DFT results

Q: What does RS-DDH give for a neutral native S interstitial in rubidium hydrosulfide (R3m, rhombohedral) (periodic cell with 36 atoms)?
A: The computed largest gap near E_F is 5.462 eV and the computed E_LUMO − E_HOMO is 5.462 eV.

Task: estimate the DFT (r2SCAN) result for Al-site As in γ′-trinickel aluminide (1 out of 8).
Answer: substitution energy E_sub 1.1 eV

Q: What does HSEsol give for the (10-10) surface of Fe6SiGe2 (P-62m) (22.3 Å film)?
A: The computed band gap E_g is 0.0 eV.

Q: What does hybrid DFT (HSE06) give for a neutral Mg vacancy defect (13-fold site) in Mg2ZrRh (P4mm, tetragonal) (periodic cell with 32 atoms)?
A: The density of states within about 0.4 eV of the Fermi energy is 0.479 states/eV per atom.

Q: What does PET-MAD-S 1.6 (machine-learned potential) give for Ti2PtPdGa2 (P-6m2)?
A: The bulk modulus B is 149 GPa.

Q: What does SCAN+rVV10 give for Bi substituting for As (site 3 of 5) in In4Ga4P3As5 (Pm) (1 in 10) (remark: doubtful: it includes the strain energy of another functional's geometry)?
A: The substitution energy E_sub is 1.1 eV.

Q: What does hybrid DFT (HSE06) give for La3Co3Sb (P63/m)?
A: The total magnetic moment per atom is 0.5 μB per atom.

Q: What does BEEF-vdW give for Zr3Pd4Sb4 (P1, triclinic)?
A: The density of states within about 0.4 eV of the Fermi energy is 0.366 states/eV per atom.

Q: What does HSE06+D3 give for Hf2Zr3Se10 (C2/m, monoclinic)?
A: The computed band gap E_g is 1.0 eV.

Q: What does DFT-PBEsol give for W-site Ta in W2ReO9 (Cmmm, orthorhombic) (1 out of 4)?
A: The substitution energy E_sub is -1.7 eV.

Q: What does DFT-PBEsol give for LaScHfPt2 (F222, orthorhombic)?
A: The bulk modulus B is 117 GPa.

Task: estimate the DFT-PBEsol result for Al5P3As2 (C2) (remark: doubtful).
Answer: electron band mass 0.31 m_0

Task: estimate the rVV10 result for neutral Te on the I site in ScTeI (P3m1, trigonal) (supercell size: 27 atoms, reference: pure elements).
Answer: defect formation enthalpy ΔH_f 1.6 eV

Q: What does hybrid DFT (HSE06) give for neutral vanadium on the Ru site (site 1 of 3) in V2Ru3Ir3 (Pm, monoclinic) (periodic cell with 32 atoms)?
A: The density of states within about 0.4 eV of the Fermi energy is 0.614 states/eV per atom.

Task: estimate the OFR2 result for Mg-site Cd in Mg2YPt9 (P4/mmm, tetragonal) (1 out of 4).
Answer: density of states within about 0.4 eV of the Fermi energy 0.784 states/eV per atom

Task: estimate the DFT (r2SCAN) result for the (010) face of MgZn2S3 (Imm2, orthorhombic) (5.8 Å thick).
Answer: surface formation energy 0.6 J m⁻²

Q: What does HISS give for the (100) surface of Ti4Fe (I4/m) (10.6 Å film)?
A: The computed band gap E_g is 0.0 eV.

Q: What does DFT-PBEsol give for a slab cut parallel to the (100) plane of RhPd4Ni4 (thickness ≈ 8 Å, indices referred to the ordered cell, Co substituted for the outermost Ni) (remark: doubtful: the average over energy may be far from the value at the Fermi level itself, and can even change the other way)?
A: The density of states within about 0.2 eV of the Fermi energy is 1.276 states/eV per atom.

Q: What does DFT (r2SCAN) give for a neutral O vacancy defect (site 3 of 3) in Sc6O5 (C2/m, monoclinic) (periodic cell with 33 atoms)?
A: The average outward displacement of the defect's nearest neighbors is 0.029 angstrom and the max. displacement of host atoms is 0.064 angstrom.

Q: What does DFT (r2SCAN) give for Mn substituting for V in HfTi3VN5 (R3m) (1 in 4) (remark: doubtful: the cells may be in different spin or electronic states, so their differences needn't come from the stated change)?
A: The density of states within about 0.4 eV of the Fermi energy is 0.423 states/eV per atom and the cell spin magnetic moment is 9.143 Bohr magnetons.

Q: What does r2SCAN+rVV10 give for a two-dimensional (2D) nanosheet of InNbO3 (R-3, rhombohedral) (2-layer)?
A: The cleavage energy is 0.3 J m⁻².

Q: What does HSE12s give for the (010) face of CsRb4Br5 (Immm, orthorhombic) (10.4 Å thick)?
A: The ionization energy is 6.6 eV.

Task: estimate the DFT (r2SCAN) result for a neutral Li vacancy defect in FrLiWO4 (I-4, tetragonal) (periodic cell with 28 atoms).
Answer: average outward displacement of the defect's nearest neighbors 0.279 angstrom and max. displacement of host atoms 0.397 angstrom

Q: What does PET-OMat-S+D3(BJ) (machine-learned potential) give for Se-site N (site 5 of 5) in ZrSSe (P3m1, trigonal) (1 out of 15)?
A: The substitution energy E_sub is 0.7 eV.

Task: estimate the HISS result for the (100) surface of K2PdTe2 (Immm) (12.0 Å film).
Answer: computed band gap E_g 0.0 eV

Q: What does DFT (r2SCAN) give for Ca-site Bi in cubic antiperovskite Ca3SnO (1 out of 21)?
A: The volume change per atom is 1.647 %.

Task: estimate the r2SCAN+rVV10 result for Cu-site Bi (4-fold site) in α-copper(II) orthovanadate (1 out of 6) (remark: doubtful: it includes the strain energy of another functional's geometry).
Answer: substitution energy E_sub -0.4 eV

Q: What does HISS give for the (100) surface of ScHfSn (P4/nmm) (12.5 Å film) (remark: doubtful: it includes the strain energy of another functional's geometry)?
A: The surface formation energy is 1.7 J m⁻².

Task: estimate the DFT (r2SCAN) result for a neutral Pt vacancy defect (4-fold site) in Y2Pt3AlSi4 (P-4m2, tetragonal) (periodic cell with 30 atoms).
Answer: average outward displacement of the defect's nearest neighbors -0.020 angstrom and max. displacement of host atoms 0.036 angstrom

Q: What does DFT (r2SCAN) give for the (001) face of YAu4 (C2/m, monoclinic) (9.4 Å thick)?
A: The mean nearest-neighbour (NN) spacing is 2.909 angstrom, the film thickness t from the outermost nuclear positions is 8.425 angstrom and the closest atom–atom distance is 2.858 angstrom.

Q: What does HSE03 give for a (101) film of Ta3WRu2 (about 9 Å thick ({310} on the underlying cubic axes), with Pt for the outermost Ru)?
A: The work function Φ is 4.7 eV.

Q: What does hybrid DFT (HSE06) give for the (101) face of La5Cu4Zn (P4/mmm, tetragonal) (10.6 Å thick)?
A: The density of states within about 0.2 eV of the Fermi energy is 0.677 states/eV per atom.